When a (101̄0) slab of rhombohedral AlZn₃Y₄ in R3̄m, rhombohedral (slab thickness = 5.8 Å) is calculated with HSE, the density of states within about 0.2 eV of the Fermi level is 0.701 states/eV per atom.
We ran AM05 on a (101̄0) slab of hexagonal NiCoAs in P6̄2m, hexagonal (slab thickness = 10.4 Å) and found that its density of states within about 0.2 eV of the Fermi level is 0.997 states/eV per atom.
When the (110) surface of V3Cr5 in P4/mmm (6.1 Å film) is calculated with r²SCAN, the density of states within about 0.2 eV of the Fermi level is 1.204 states/eV per atom.
When a (100) slab of tetragonal Zn₄LaMg₂ in I4/mmm, tetragonal (slab thickness = 6.9 Å) is calculated with HISS+SOC (remark: doubtful), the density of states within about 0.2 eV of the Fermi level is 0.668 states/eV per atom.
When a (101̄0) slab of hexagonal RuTiP in P6̄2m, hexagonal (slab thickness = 5.4 Å) is calculated with HSE, the density of states within about 0.2 eV of the Fermi level is 0.602 states/eV per atom.
We ran GGA-PBEsol on a (100) slab of tetragonal VO₂ in I4/m, tetragonal (slab thickness = 10.0 Å) and found that its density of states within about 0.2 eV of the Fermi level is 0.405 states/eV per atom, its spin polarisation near the Fermi level is 96.11 % and its largest spin moment on one atom is 0.997 μB.
When a (001) slab of orthorhombic TaTi₂Si₆ in C222, orthorhombic (slab thickness = 13.1 Å) is calculated with r2SCAN+SOC, the density of states within about 0.2 eV of the Fermi level is 0.489 states/eV per atom.
We ran r²SCAN on a (112̄0) slab of rhombohedral GaPd₂Ba in R3̄m, rhombohedral (slab thickness = 6.6 Å) and found that its density of states within about 0.2 eV of the Fermi level is 0.450 states/eV per atom.
We ran r²SCAN on orthorhombic CuPd₆Fe₂ in Fmmm, orthorhombic and found that its density of states within about 0.2 eV of the Fermi level is 0.533 states/eV per atom, its spin polarisation near the Fermi level is -55.40 % and its largest spin moment on one atom is 3.531 μB.
We ran HSE on a (110) slab of tetragonal Ru₄NbY₃ in P4/mmm, tetragonal (slab thickness = 6.9 Å) and found that its density of states within about 0.2 eV of the Fermi level is 0.684 states/eV per atom.
When the (001) surface of TaPt in Pmma (14.9 Å film) is calculated with r2SCAN+SOC, the density of states within about 0.2 eV of the Fermi level is 0.794 states/eV per atom.
We ran GGA-PBEsol on LaYRuPd in F-43m and found that its density of states within about 0.2 eV of the Fermi level is 0.595 states/eV per atom, its mean Fermi velocity is 3.570 10⁵ m/s, its shear modulus (Hill average) is 23.10 GPa, its Young's modulus (Hill average) is 64.42 GPa, its elastic constant C11 is 135.6 GPa and its elastic constant C12 is 84.46 GPa.
When a (100)-oriented slab of TaVC₂ (about 13 Å thick, with niobium in place of the outermost vanadium) is calculated with HSE, the density of states within about 0.2 eV of the Fermi level is 0.270 states/eV per atom.
When the (10-10) surface of CaBi in P63/mmc (8.4 Å film) is calculated with r2SCAN+SOC (remark: doubtful), the density of states within about 0.2 eV of the Fermi level is 0.337 states/eV per atom.
We ran LDA on orthorhombic TiHf₄C₂N₃ in Immm, orthorhombic and found that its density of states within about 0.2 eV of the Fermi level is 0.320 states/eV per atom.
When ScZr4In5 in P4/mmm is calculated with vdW-DF3-opt2, the density of states within about 0.2 eV of the Fermi level is 0.781 states/eV per atom.